Simulation summary

Calculations on VMo8 (I4/mmm, tetragonal) (+0.8% equibiaxial strain in (001)) with DFT (r2SCAN) yield a strain component in the direction normal to (001) of -0.513 %.
Calculations on TiMnRh2 (P4/mmm, tetragonal) (constrained to the ScMnRh2 lattice) with WC yield a density of states within about 0.2 eV of the Fermi energy of 0.524 states/eV per atom, a ⟨vF⟩ of 3.289 10⁵ m/s, a DOS spin polarization near EF of 6.18 %, a highest spin magnetic moment among all atomic sites of 3.628 μB, a spin-orbit-induced magnetic anisotropy energy (positive for an easy axis) of 0.000 meV atom⁻¹ and a uniaxial magnetocrystalline anisotropy constant Ku (positive for easy axis) of -0.003 MJ/m³.
With DFT (r2SCAN), we obtain for Hf2SiGe (Pmc21) a ΔHf of -0.76 eV per atom.
With PET-OMAD-S (machine-learned potential), we obtain for CoRh2Se2O2 (Imma, orthorhombic) a bulk elastic modulus of 162 GPa.
Calculations on Hf2SnSSe5 (P3m1, trigonal) (-1% equibiaxial strain in (0001)) with MGGAC yield a calculated direct band gap of 1.780 eV.
With MACE-MPA-0 (machine-learned potential), we obtain for ScHfNO2 (I212121, orthorhombic) (+1% equibiaxial strain in (001)) a mean atomic volume of 12.5 Å3/atom.
With HSE12s, we obtain for AgC2N3 (Pnma, orthorhombic) a calculated direct band gap of 5.270 eV.
With rVV10, we obtain for ordered Si0.5Sn0.5 (P4122, tetragonal) a mean atomic volume of 28.1 Å3/atom.